First-principles data

1. ScI3 (R-3), Se on I's site, in the growth that favours it most: r2SCAN+rVV10 with HSE06 band edges formation energy E_f of the defect with charge +1 for a Fermi level at the top of the valence band 1.40 eV, formation energy E_f of the defect with charge 0 for a Fermi level at the top of the valence band 1.89 eV, formation energy E_f of the defect with charge -1 for a Fermi level at the top of the valence band 2.78 eV
2. ZrCuKS3 (#63), Cu_Zr center, growth conditions most conducive to defect formation: r2SCAN with HSE06 band edges formation energy E_f of the defect with charge -3 for a Fermi level at the top of the valence band 3.17 eV